When the (11-20) surface of ZnSiN2 (P3m1) (4.6 Å film) is calculated with r²SCAN+D3(BJ), the electron affinity is 4.22 eV.

Measurements on MgO (Fm-3m) find an electron affinity of 1.2 eV. We ran r²SCAN on the (110) surface of MgO (Fm-3m) (7.4 Å film) and found that its electron affinity is 2.32 eV.

When a (10-11) film of LiNbO3 (about 9 Å thick) is calculated with r²SCAN, the electron affinity is 3.46 eV.

We ran LDA on the (110) surface of HfTiSe4 (I41/amd) (12.5 Å film) and found that its electron affinity is 5.34 eV.

We ran LDA on the (001) surface of C (Ia-3) (8.9 Å film, hydrogen-capped) and found that its electron affinity is 1.13 eV.

When the AlGa₂As₃(010) surface (#44) (6.0 Å thick film) is calculated with GGA-PBEsol, the electron affinity is 5.05 eV.

We ran GGA-PBEsol on the Si(001) surface (H-passivated thin film, t = 5.4 Å) and found that its electron affinity is 3.46 eV.

We ran rev-vdW-DF2 on an ultrathin sheet of Ag₂ReCl₆ (#148) (thickness of 2 layers) and found that its electron affinity is 5.68 eV.